First-principles data

CNH₂* → NH₂* + C* on Ru(0001) | harmonic transition-state theory on r2SCAN+rVV10//rev-vdW-DF2 (remark: the same calculation in rev-vdW-DF2 missed its lab check on barriers) | log₁₀ of the forward rate constant kf (s⁻¹) at 200 °C -0.8 | log₁₀ of the forward rate constant kf (s⁻¹) at 300 °C 1.7 | log₁₀ of the forward rate constant kf (s⁻¹) at 400 °C 3.5 | log10 kb (s⁻¹ per site, unit coverages) at 300 °C -0.3
step in which adsorbed BH₃ and adsorbed I react to give adsorbed BH₂ and adsorbed HI on Mo(321) | harmonic transition-state theory on RPBE//rev-vdW-DF2 | log10 of the site-normalized forward rate constant in s⁻¹ at unit coverages, 200 °C -12.5 | log10 of the site-normalized forward rate constant in s⁻¹ at unit coverages, 300 °C -7.8 | log10 of the site-normalized forward rate constant in s⁻¹ at unit coverages, 400 °C -4.6 | log10 kb (s⁻¹ per site, unit coverages) at 300 °C 6.7
SiH₂I₂(ad) → SiHI₂(ad) + H(ad) on Ni/Si-terminated NiSi(111) precovered with 2.6 × 10¹⁴ Si atoms/cm², supercell area of 1.16 nm² | harmonic transition-state theory on rev-vdW-DF2 (remark: this method missed its lab check on clean surfaces' barriers; DFT didn't follow the whole path) | log₁₀ of the forward rate constant kf (s⁻¹) at 200 °C 8.7 | log₁₀ of the forward rate constant kf (s⁻¹) at 300 °C 9.2 | log₁₀ of the forward rate constant kf (s⁻¹) at 400 °C 9.6 | log10 kb (s⁻¹ per site, unit coverages) at 300 °C 3.2 | log10 of the reactive sticking coefficient at 300 °C -2.6
Ti(CH₃)_ads → Ti_ads + CH₃_ads step on the N/Ti-terminated TiN(100) surface | harmonic transition-state theory on optB88-vdW//rev-vdW-DF2 (remark: the same calculation in rev-vdW-DF2 missed its lab check on barriers) | log₁₀ of the forward rate constant kf (s⁻¹) at 200 °C 1.4 | log₁₀ of the forward rate constant kf (s⁻¹) at 300 °C 3.5 | log₁₀ of the forward rate constant kf (s⁻¹) at 400 °C 4.9 | log10 kb (s⁻¹ per site, unit coverages) at 300 °C 10.9
Al–Br bond cleavage (Al(CH₃CH(CH₂)CH₃)3Br* → Al(CH₃CH(CH₂)CH₃)3* + Br*) on the Al termination of γ-TiAl(110) | harmonic transition-state theory on rev-vdW-DF2 (remark: this method missed its lab check on barriers; only an estimate, as no saddle converged) | log₁₀ of the forward rate constant kf (s⁻¹) at 200 °C 9.2 | log₁₀ of the forward rate constant kf (s⁻¹) at 300 °C 9.9 | log₁₀ of the forward rate constant kf (s⁻¹) at 400 °C 10.4 | log10 kb (s⁻¹ per site, unit coverages) at 300 °C 11.8
*Ru(CH₃)F₄ → *RuF₄ + *CH₃ on the Al-terminated (100) facet of RuAl | harmonic transition-state theory on RPBE//rev-vdW-DF2 (remark: further bonds break past the saddle) | log₁₀ of the forward rate constant kf (s⁻¹) at 200 °C -13.0 | log₁₀ of the forward rate constant kf (s⁻¹) at 300 °C -8.5 | log₁₀ of the forward rate constant kf (s⁻¹) at 400 °C -5.4 | log10 kb (s⁻¹ per site, unit coverages) at 300 °C -11.6
splitting of chemisorbed or physisorbed CH₂NH into CH₂* + NH* on aluminum-terminated θ-CuAl₂(001) | harmonic transition-state theory on RPBE//rev-vdW-DF2 | log₁₀ of the forward rate constant kf (s⁻¹) at 200 °C -0.5 | log₁₀ of the forward rate constant kf (s⁻¹) at 300 °C 2.1 | log₁₀ of the forward rate constant kf (s⁻¹) at 400 °C 3.9 | log10 kb (s⁻¹ per site, unit coverages) at 300 °C -7.4 | log10 of the reactive sticking coefficient at 300 °C -0.2
the reaction CH3N(CH)CH2* → CH3N(C)CH2* + H* on Ir(111) | harmonic transition-state theory on rev-vdW-DF2 (remark: this method missed its lab check on barriers) | log₁₀ of the forward rate constant kf (s⁻¹) at 200 °C 6.8 | log₁₀ of the forward rate constant kf (s⁻¹) at 300 °C 8.0 | log₁₀ of the forward rate constant kf (s⁻¹) at 400 °C 8.8 | log10 kb (s⁻¹ per site, unit coverages) at 300 °C 7.0
step Ta(C₂H₅)(CH₃)₃Cl* + H* → Ta(CH₃)₃Cl* + C₂H₆* on Al₃Ta(110) with Al termination | harmonic transition-state theory on r2SCAN+rVV10//rev-vdW-DF2 (remark: the same calculation in rev-vdW-DF2 missed its lab check on barriers; a lower minimum lies just before the saddle; only an estimate, as no saddle converged) | log10 of the site-normalized forward rate constant in s⁻¹ at unit coverages, 200 °C 7.5 | log10 of the site-normalized forward rate constant in s⁻¹ at unit coverages, 300 °C 8.6 | log10 of the site-normalized forward rate constant in s⁻¹ at unit coverages, 400 °C 9.3
the reaction SiFCH3* → SiCH3* + F* on Si-terminated NiSi2(111) | harmonic transition-state theory on rev-vdW-DF2 (remark: this method missed its lab check on barriers) | log₁₀ of the forward rate constant kf (s⁻¹) at 200 °C 7.0 | log₁₀ of the forward rate constant kf (s⁻¹) at 300 °C 8.0 | log₁₀ of the forward rate constant kf (s⁻¹) at 400 °C 8.6 | log10 kb (s⁻¹ per site, unit coverages) at 300 °C 5.7
the reaction OBO* → BO* + O* on Rh(211) | harmonic transition-state theory on r2SCAN+rVV10//rev-vdW-DF2 (remark: the same calculation in rev-vdW-DF2 missed its lab check on barriers; the barrier may be too low, as DFT didn't follow the whole path; the slab's lower magnetic state isn't used) | log₁₀ of the forward rate constant kf (s⁻¹) at 200 °C -3.3 | log₁₀ of the forward rate constant kf (s⁻¹) at 300 °C -0.5 | log₁₀ of the forward rate constant kf (s⁻¹) at 400 °C 1.5 | log10 kb (s⁻¹ per site, unit coverages) at 300 °C 2.3
loss of one H atom from adsorbed CH₃NH₂ to the surface, forming CH₂NH₂* and H*, on Si-terminated MoSi₂(112) in the tetragonal phase | harmonic transition-state theory on optB88-vdW//rev-vdW-DF2 (remark: the same calculation in rev-vdW-DF2 missed its lab check on barriers; the barrier may be too low, as DFT didn't follow the whole path) | log₁₀ of the forward rate constant kf (s⁻¹) at 200 °C -2.8 | log₁₀ of the forward rate constant kf (s⁻¹) at 300 °C 0.0 | log₁₀ of the forward rate constant kf (s⁻¹) at 400 °C 2.0 | log10 kb (s⁻¹ per site, unit coverages) at 300 °C 0.1 | log10 of the reactive sticking coefficient at 300 °C -6.4
the reaction NiCl* → Ni* + Cl* on Al/Ni-terminated NiAl(110) precovered with 7.5 AlCl per nm², 0.94 nm² cell | harmonic transition-state theory on RPBE//rev-vdW-DF2 (remark: the layer rearranges into a higher form than its reference, and a lower one may exist; the barrier may be far too high, as the top wasn't joined to the reactant; no saddle, as the path falls straight to the products) | log₁₀ of the forward rate constant kf (s⁻¹) at 200 °C 4.0 | log₁₀ of the forward rate constant kf (s⁻¹) at 300 °C 5.4 | log₁₀ of the forward rate constant kf (s⁻¹) at 400 °C 6.4
loss of one I atom from adsorbed SiF₃I to the Co/Si-terminated CoSi(100) surface, leaving SiF₃* and I* | harmonic transition-state theory on RPBE//rev-vdW-DF2 | log₁₀ of the forward rate constant kf (s⁻¹) at 200 °C 8.9 | log₁₀ of the forward rate constant kf (s⁻¹) at 300 °C 9.5 | log₁₀ of the forward rate constant kf (s⁻¹) at 400 °C 9.9 | log10 kb (s⁻¹ per site, unit coverages) at 300 °C -1.0 | log10 of the reactive sticking coefficient at 300 °C -6.8
Pt(CH₃)₂(CO)* → Pt(CH₃)₂* + CO* on Si-terminated PtSi(011) (b < a < c) | harmonic transition-state theory on optB88-vdW//rev-vdW-DF2 (remark: the same calculation in rev-vdW-DF2 missed its lab check on barriers) | log₁₀ of the forward rate constant kf (s⁻¹) at 200 °C 9.4 | log₁₀ of the forward rate constant kf (s⁻¹) at 300 °C 10.0 | log₁₀ of the forward rate constant kf (s⁻¹) at 400 °C 10.4
reaction CO* → C* + O* on Ru/Si-terminated CsCl-type RuSi(110) | harmonic transition-state theory on r2SCAN+rVV10//rev-vdW-DF2 (remark: the same calculation in rev-vdW-DF2 missed its lab check on barriers; a much lower path may exist) | log₁₀ of the forward rate constant kf (s⁻¹) at 200 °C -17.9 | log₁₀ of the forward rate constant kf (s⁻¹) at 300 °C -12.6 | log₁₀ of the forward rate constant kf (s⁻¹) at 400 °C -9.0 | log10 kb (s⁻¹ per site, unit coverages) at 300 °C -4.6 | log10 of the reactive sticking coefficient at 300 °C -12.5
dissociation of adsorbed CH₃NH into adsorbed CH₃ and NH on Si-terminated C49 TiSi₂(021) (lattice parameters a < c < b) | harmonic transition-state theory on r2SCAN+rVV10//rev-vdW-DF2 (remark: the same calculation in rev-vdW-DF2 missed its lab check on barriers) | log₁₀ of the forward rate constant kf (s⁻¹) at 200 °C -11.2 | log₁₀ of the forward rate constant kf (s⁻¹) at 300 °C -6.8 | log₁₀ of the forward rate constant kf (s⁻¹) at 400 °C -3.7 | log10 kb (s⁻¹ per site, unit coverages) at 300 °C -13.8
the reaction Al(CH3)F* → Al(CH3)* + F* on Al/Ir-terminated IrAl(110) | harmonic transition-state theory on r2SCAN+rVV10//rev-vdW-DF2 (remark: the same calculation in rev-vdW-DF2 missed its lab check on barriers) | log₁₀ of the forward rate constant kf (s⁻¹) at 200 °C 2.5 | log₁₀ of the forward rate constant kf (s⁻¹) at 300 °C 4.4 | log₁₀ of the forward rate constant kf (s⁻¹) at 400 °C 5.7 | log10 kb (s⁻¹ per site, unit coverages) at 300 °C 11.3
surface decomposition of SiH₂CH₂CHCH₂* to SiHCH₂CHCH₂* + H* on the Si termination of CoSi₂(111) | harmonic transition-state theory on RPBE//rev-vdW-DF2 | log₁₀ of the forward rate constant kf (s⁻¹) at 200 °C 10.4 | log₁₀ of the forward rate constant kf (s⁻¹) at 300 °C 10.8 | log₁₀ of the forward rate constant kf (s⁻¹) at 400 °C 11.1 | log10 kb (s⁻¹ per site, unit coverages) at 300 °C 8.4
the reaction Mo(cyclo[CCHCHCHCH])* → Mo* + cyclo[CCHCHCHCH]* on Si-terminated Mo3Si(110) | harmonic transition-state theory on RPBE//rev-vdW-DF2 (remark: a much lower path may exist) | log₁₀ of the forward rate constant kf (s⁻¹) at 200 °C -11.5 | log₁₀ of the forward rate constant kf (s⁻¹) at 300 °C -7.1 | log₁₀ of the forward rate constant kf (s⁻¹) at 400 °C -3.9 | log10 kb (s⁻¹ per site, unit coverages) at 300 °C 6.6
the reaction (EtCp)* → cyclo[C(CHCH3)CHCHCHCH]* + H* on Al/Co-terminated CoAl(110) | harmonic transition-state theory on optB88-vdW//rev-vdW-DF2 (remark: the same calculation in rev-vdW-DF2 missed its lab check on barriers) | log₁₀ of the forward rate constant kf (s⁻¹) at 200 °C 10.2 | log₁₀ of the forward rate constant kf (s⁻¹) at 300 °C 10.6 | log₁₀ of the forward rate constant kf (s⁻¹) at 400 °C 10.8 | log10 kb (s⁻¹ per site, unit coverages) at 300 °C 6.7
step in which adsorbed CH₃C(CH₂)CH₂ and adsorbed O react to give adsorbed CH₃C(CH)CH₂ and adsorbed OH on W(110) | harmonic transition-state theory on optB88-vdW//rev-vdW-DF2 (remark: the same calculation in rev-vdW-DF2 missed its lab check on barriers) | log10 of the site-normalized forward rate constant in s⁻¹ at unit coverages, 200 °C -1.2 | log10 of the site-normalized forward rate constant in s⁻¹ at unit coverages, 300 °C 1.3 | log10 of the site-normalized forward rate constant in s⁻¹ at unit coverages, 400 °C 3.1 | log10 kb (s⁻¹ per site, unit coverages) at 300 °C 8.2
surface decomposition of SiCl₂I₂* to SiCl₂I* + I* on the Si termination of NbSi₂(10-12) | harmonic transition-state theory on r2SCAN+rVV10//rev-vdW-DF2 (remark: the same calculation in rev-vdW-DF2 missed its lab check on barriers; the saddle is mainly another motion than the bond's breaking) | log₁₀ of the forward rate constant kf (s⁻¹) at 200 °C 10.3 | log₁₀ of the forward rate constant kf (s⁻¹) at 300 °C 10.7 | log₁₀ of the forward rate constant kf (s⁻¹) at 400 °C 10.9 | log10 kb (s⁻¹ per site, unit coverages) at 300 °C -3.9 | log10 of the reactive sticking coefficient at 300 °C -1.0
reaction CH2C* → CH2* + C* on Si-terminated TiSi(210) (axes b < c < a) | harmonic transition-state theory on r2SCAN+rVV10//rev-vdW-DF2 (remark: the same calculation in rev-vdW-DF2 missed its lab check on barriers) | log₁₀ of the forward rate constant kf (s⁻¹) at 200 °C -6.9 | log₁₀ of the forward rate constant kf (s⁻¹) at 300 °C -3.5 | log₁₀ of the forward rate constant kf (s⁻¹) at 400 °C -1.0
loss of one H atom from adsorbed CH₃CHCHC to the Co(0001) surface, leaving CH₃CCHC* and H* | harmonic transition-state theory on r2SCAN+rVV10//rev-vdW-DF2 (remark: the same calculation in rev-vdW-DF2 missed its lab check on barriers) | log₁₀ of the forward rate constant kf (s⁻¹) at 200 °C 8.0 | log₁₀ of the forward rate constant kf (s⁻¹) at 300 °C 8.9 | log₁₀ of the forward rate constant kf (s⁻¹) at 400 °C 9.5 | log10 kb (s⁻¹ per site, unit coverages) at 300 °C 8.4
fragmentation of surface-bound MoO(HCl)(NH)Cl₂ into surface-bound MoO(NH)Cl₂ and HCl on the (001) face of beta-Mo₂N terminated by molybdenum and nitrogen | harmonic transition-state theory on RPBE//rev-vdW-DF2 (remark: only an estimate, as no saddle converged) | log₁₀ of the forward rate constant kf (s⁻¹) at 200 °C 12.8 | log₁₀ of the forward rate constant kf (s⁻¹) at 300 °C 12.7 | log₁₀ of the forward rate constant kf (s⁻¹) at 400 °C 12.7
elementary step *IrCl₂ + *H → *IrCl + *HCl on the Si-terminated (011) surface of IrSi (b < a < c setting) | harmonic transition-state theory on r2SCAN+rVV10//rev-vdW-DF2 (remark: the same calculation in rev-vdW-DF2 missed its lab check on barriers) | log10 of the site-normalized forward rate constant in s⁻¹ at unit coverages, 200 °C 0.4 | log10 of the site-normalized forward rate constant in s⁻¹ at unit coverages, 300 °C 2.6 | log10 of the site-normalized forward rate constant in s⁻¹ at unit coverages, 400 °C 4.3 | log10 kb (s⁻¹ per site, unit coverages) at 300 °C 10.8
elementary step SiH₃CH₃* → CH₃* + SiH₃* on Ti₅Si₃(0001) with mixed Si/Ti termination | harmonic transition-state theory on RPBE//rev-vdW-DF2 (remark: its magnetic state may differ from rev-vdW-DF2's; the program warned about an electronic state; it probably has a faster way to split) | log₁₀ of the forward rate constant kf (s⁻¹) at 200 °C -0.2 | log₁₀ of the forward rate constant kf (s⁻¹) at 300 °C 2.1 | log₁₀ of the forward rate constant kf (s⁻¹) at 400 °C 3.8 | log10 kb (s⁻¹ per site, unit coverages) at 300 °C 0.0
the reaction Al(N(CH3)2)Cl2* → Al(N(CH3)2)Cl* + Cl* on Al-terminated Al3Ti(110) | harmonic transition-state theory on RPBE//rev-vdW-DF2 | log₁₀ of the forward rate constant kf (s⁻¹) at 200 °C 10.6 | log₁₀ of the forward rate constant kf (s⁻¹) at 300 °C 11.0 | log₁₀ of the forward rate constant kf (s⁻¹) at 400 °C 11.3 | log10 kb (s⁻¹ per site, unit coverages) at 300 °C 11.2 | log10 of the reactive sticking coefficient at 300 °C 0.0
the reaction CH3C(CH2)CH2* → CH3C(CH)CH2* + H* on Al/Sc-terminated Al3Sc(111) | harmonic transition-state theory on r2SCAN+rVV10//rev-vdW-DF2 (remark: the same calculation in rev-vdW-DF2 missed its lab check on barriers) | log₁₀ of the forward rate constant kf (s⁻¹) at 200 °C 5.1 | log₁₀ of the forward rate constant kf (s⁻¹) at 300 °C 6.4 | log₁₀ of the forward rate constant kf (s⁻¹) at 400 °C 7.3 | log10 kb (s⁻¹ per site, unit coverages) at 300 °C 2.4
dissociation of adsorbed SiH₃OC(CF₃)(CHC(CF₃)(O)) into adsorbed SiH₂OC(CF₃)(CHC(CF₃)(O)) and an adsorbed H atom on the (111) surface of Cu | harmonic transition-state theory on RPBE//rev-vdW-DF2 (remark: it probably has a faster way to split; the reactant is unbound in this method, so this means little) | log₁₀ of the forward rate constant kf (s⁻¹) at 200 °C 11.6 | log₁₀ of the forward rate constant kf (s⁻¹) at 300 °C 11.7 | log₁₀ of the forward rate constant kf (s⁻¹) at 400 °C 11.8
the reaction SiBrCl* → SiBr* + Cl* on Si-terminated TaSi2(10-12) | harmonic transition-state theory on rev-vdW-DF2 (remark: this method missed its lab check on barriers; the saddle is mainly another motion than the bond's breaking) | log₁₀ of the forward rate constant kf (s⁻¹) at 200 °C 9.2 | log₁₀ of the forward rate constant kf (s⁻¹) at 300 °C 9.7 | log₁₀ of the forward rate constant kf (s⁻¹) at 400 °C 10.1 | log10 kb (s⁻¹ per site, unit coverages) at 300 °C 3.3